{"compound": "monoclinic Sc2HfNb3N6", "space_group": "C2/m, monoclinic", "method": "r2SCAN meta-GGA", "interband imaginary permittivity ε″ at 3 eV": 4.4, "interband imaginary permittivity ε″ at 5 eV": 5.0}
{"compound": "Y12Rh6In", "space_group": "Im-3", "method": "r2SCAN meta-GGA", "interband imaginary permittivity ε″ at 0.5 eV": 64, "interband imaginary permittivity ε″ at 0.75 eV": 34, "interband imaginary permittivity ε″ at 1 eV": 30, "interband imaginary permittivity ε″ at 1.25 eV": 30, "interband imaginary permittivity ε″ at 1.5 eV": 27, "interband imaginary permittivity ε″ at 2 eV": 20}
{"compound": "Sr2RhZrO6", "space_group": "Fm-3m", "method": "r2SCAN meta-GGA", "interband imaginary permittivity ε″ at 0.5 eV": 1.1, "interband imaginary permittivity ε″ at 0.75 eV": 0.22, "interband imaginary permittivity ε″ at 1 eV": 0.06, "interband imaginary permittivity ε″ at 1.25 eV": 0.02, "interband imaginary permittivity ε″ at 1.5 eV": 0.02, "interband imaginary permittivity ε″ at 2 eV": 0.28}
{"compound": "tetragonal Pd5PtAg4", "space_group": "P4/mmm, tetragonal", "method": "r2SCAN meta-GGA", "interband imaginary permittivity ε″ at 3 eV": 10, "interband imaginary permittivity ε″ at 5 eV": 4.5}
{"compound": "hexagonal MnPtAl", "space_group": "P6_3/mmc, hexagonal", "method": "r2SCAN meta-GGA", "interband imaginary permittivity ε″ at 3 eV": 9.7, "interband imaginary permittivity ε″ at 5 eV": 6.8}
{"compound": "orthorhombic La2Al3Ge4", "space_group": "Cmce, orthorhombic", "method": "r2SCAN meta-GGA", "interband imaginary permittivity ε″ at 0.5 eV": 37, "interband imaginary permittivity ε″ at 0.75 eV": 32, "interband imaginary permittivity ε″ at 1 eV": 41, "interband imaginary permittivity ε″ at 1.25 eV": 44, "interband imaginary permittivity ε″ at 1.5 eV": 41, "interband imaginary permittivity ε″ at 2 eV": 33}
{"compound": "orthorhombic Ba2Zn5Ge", "space_group": "Cmcm, orthorhombic", "method": "r2SCAN meta-GGA", "interband imaginary permittivity ε″ at 3 eV": 13, "interband imaginary permittivity ε″ at 5 eV": 4.8}
{"compound": "rhombohedral Au2GeBi", "space_group": "R-3m, rhombohedral", "method": "r2SCAN meta-GGA", "interband imaginary permittivity ε″ at 0.5 eV": 90, "interband imaginary permittivity ε″ at 0.75 eV": 80, "interband imaginary permittivity ε″ at 1 eV": 57, "interband imaginary permittivity ε″ at 1.25 eV": 40, "interband imaginary permittivity ε″ at 1.5 eV": 29, "interband imaginary permittivity ε″ at 2 eV": 22}